Computed values

Task: estimate the r²SCAN result for Re on Y's site in orthorhombic YF3 in Pnma (remark: this charge state isn't settled).
Answer: d_min(Re–F), q = +4 1.88 Å, off-center displacement of Re (charge state +4) 0.13 Å, d_min(Re–F), q = +3 1.90 Å, off-center displacement of Re (charge state +3) 0.33 Å, d_min(Re–F), q = +2 1.98 Å and off-center displacement of Re (charge state +2) 0.17 Å